According to HSEsol, a 2D sheet of GaSe (uniaxially strained by +1.6% along a shortest lattice vector) has a VBM depth below vacuum of 6.41 eV.

According to SevenNet-0 (machine-learned potential), Ga2AlN2Sb (P3m1) (remark: doubtful: the cell is unstable against strain in DFT) has a VRH shear modulus G of 20.34 GPa, a Hill-averaged Young's modulus of 54.96 GPa, an elastic modulus C11 of 160.3 GPa, an elastic modulus C12 of 78.41 GPa, an elastic modulus C13 of 14.28 GPa and an elastic modulus C33 of 80.25 GPa.

According to PBE, Fe5CuSe6 (R-3) (+1% biaxial strain in the (0001) plane) has a unit cell dimension a of 6.667 angstrom, a c lattice constant of 15.28 angstrom, a crystal density of 6.915 g/cc, a mean NN distance of 2.472 angstrom, a shortest Fe–neighbor distance in the first coordination shell of 2.406 angstrom and a longest Fe–neighbour distance in the first coordination sphere of 2.629 angstrom.

According to HSE06@PBE, GeBiSb3Te7 (P3m1) (remark: doubtful: the step to a band edge, which was taken from another method's bands, may not hold here) has a computed direct gap Eg,dir of 0.402 eV.